formula  symmetry  case  theory  remark  E_surf [J m⁻²]  measured
TaWMo  Fmm2, orthorhombic  (110) slab, 3.9 Å slab  RPBE  doubtful: it includes the strain energy of another functional's geometry  3.12  -
RhCo  P6̄m2, hexagonal  (112̄0) slab, 6.6 Å slab  PET-OMat-S (machine-learned potential)  -  2.37  -
baddeleyite TiO₂  -  (001) slab, 12.3 Å slab  MACE-MPA-0 (machine-learned potential)  -  0.41  TiO2 (rutile, P42/mnm): mean surface energy = 2.2 J/m² (calorimetry)
HfZrCN  R3m, rhombohedral  (112̄0) slab, 9.7 Å slab  MACE-MPA-0 (machine-learned potential)  -  2.84  -
Rh  -  (110) slab, 10.7 Å slab  PET-OMAD-S (machine-learned potential)  -  2.64  -
RuNiSi2  Pmn21  (010) surface, 10.9 Å film  MACE-MPA-0 (machine-learned potential)  -  2.39  -
TiIrO₄  Cmmm, orthorhombic  (100) slab, 9.6 Å slab  DFT (PBEsol)  -  1.52  -
CdS  P63/mmc  (11-20) surface, 15.3 Å film  DFT (PBE)  -  0.34  -
WMo  Cmmm, orthorhombic  (010) slab, 11.1 Å slab  DFT (PBE)  doubtful: it includes the strain energy of another functional's geometry  3.02  -
In₅P₄As  Imm2, orthorhombic  (100) slab, 8.5 Å slab  PBE+D3(BJ)  doubtful: it includes the strain energy of another functional's geometry  0.75  -
CoAg₂Cu  C2/m, monoclinic  (010) slab, 6.7 Å slab  EAM (force field)  -  1.30  -
Cu  -  (001) slab, 5.5 Å slab  EAM (force field)  -  1.29  Cu (Fm-3m): mean surface energy = 1.65 J/m²
VPtNi  Imm2, orthorhombic  (100) slab, 5.3 Å slab  PET-OMat-S (machine-learned potential)  -  2.36  -
GaAlSb₂  R3m, rhombohedral  (112̄0) slab, 11.0 Å slab  DFT (r2SCAN)  doubtful: it includes the strain energy of another functional's geometry  0.61  -
half-Heusler TaFeSb  -  (110) slab, 4.2 Å slab  DFT (PBEsol)  -  2.20  -
Ge₂N₂O  Cmc2₁, orthorhombic  (110) slab, 19.7 Å slab  PET-OMat-S (machine-learned potential)  -  1.31  -
AlInN2  R-3m  (11-20) surface, 6.1 Å film  DFT (LDA)  -  2.03  -
ZrTaCN  P3m1, trigonal  (112̄0) slab, 9.4 Å slab  rev-vdW-DF2  doubtful: it includes the strain energy of another functional's geometry  3.26  -
RuCuAl₄  R3̄m, rhombohedral  (112̄0) slab, 8.1 Å slab  DFT (r2SCAN)  -  1.48  -
W₃Ge₂Si₄  C2/m, monoclinic  (010) slab, 4.6 Å slab  DFT (PBE)  -  1.95  -
CoNi2Si6  Immm  (100) surface, 7.6 Å film  PET-OMat-S (machine-learned potential)  -  1.38  -
zircon-type ZrSiO₄  -  (110) slab, 4.6 Å slab  rigid-ion Morse (force field)  -  2.25  -
orthorhombic ZnSiN2  Pna21  (100) surface, 5.2 Å film  DFT (PBEsol)  -  1.85  -
CoFe  Pm3̄m, cubic  (110) slab, 6.0 Å slab  MACE-MPA-0 (machine-learned potential)  -  2.38  -
Bi₂O₂Se  I4/mmm, tetragonal  (101) slab, 3.7 Å slab  DFT (r2SCAN)  doubtful: it includes the strain energy of another functional's geometry  0.41  -
Zn3SeTe2  Imm2  (100) surface, 8.4 Å film  Stillinger-Weber (force field)  -  0.77  -
TiSi  Cmmm, orthorhombic  (010) slab, 8.4 Å slab  DFT (PBE)  -  1.16  -
ZrTiO₄  C2/m, monoclinic  (100) slab, 10.3 Å slab  MACE-MPA-0+D3(BJ) (machine-learned potential)  -  1.27  -
LaTi₂TaO₈  I4̄m2, tetragonal  (100) slab, 10.6 Å slab  PET-OMat-S (machine-learned potential)  -  0.22  -
TaNbO₅  P2₁/m, monoclinic  (010) slab, 3.8 Å slab  r2SCAN+D3(BJ)-ATM  -  0.76  -
Mn₂Fe₃  C2/m, monoclinic  (100) slab, 10.4 Å slab  DFT (PBEsol)  doubtful: it includes the strain energy of another functional's geometry  3.64  -
YAlN₂  R3m, rhombohedral  (112̄0) slab, 3.4 Å slab  DFT (PBEsol)  doubtful: it includes the strain energy of another functional's geometry  0.97  -